Calculated properties

DFT (r2SCAN) run on Mo9H11 (#166) finished: K_0 = 254 GPa